Formula  Symmetry  Case  Theory  Remark  Result
Ag3BrI2  Imm2  (100) surface, 11.3 Å film  PET-OMAD-S (machine-learned potential)  -  E$_{surf}$ 0.1 J m⁻²
Pd$_{3}$AuBi$_{6}$Sb$_{2}$  No. 148  Hg substituting for Au (Hg$_{Au}$), 1 in every 4 substituted  DFT-r2SCAN  -  substitution energy 0.7 eV
ordered Ge$_{0.625}$Si$_{0.375}$  No. 115  -  DFT-HSE06  -  calculated largest gap near E$_{F}$ 0.990 eV; calculated electronic gap between occupied and empty levels 0.990 eV
WAlO$_{4}$  No. 65  In substituting for W (In$_{W}$), 1 in every 4 substituted  LAK  doubtful: a missing or small moment may come from starting with too little spin, or none  electronic density of states near the Fermi level (within about 0.4 eV) 0.120 states/eV per atom
Co$_{2}$Ge  -  (100)-oriented film, t ≈ 7 Å, outermost Co atoms replaced with Ni  DFT-PBEsol  -  total magnetic moment per atom 0.4 μB per atom
TlAsTe$_{2}$  No. 160  (11$\bar{2}$0) facet, 10.4 Å thick  DFT-r2SCAN  -  conduction band minimum below the vacuum level 3.8 eV
LaIr$_{2}$SnSb  No. 129  (1 0 0) facet, 8.8 Å thick  DFT-HSE06  doubtful: it includes the strain energy of another functional's geometry  E$_{surf}$ 1.1 J m⁻²
alpha-TeVO$_{4}$  -  In substituting for vanadium (In$_{V}$), 1 in every 8 substituted  BEEF-vdW  doubtful  calculated largest gap near E$_{F}$ 1.312 eV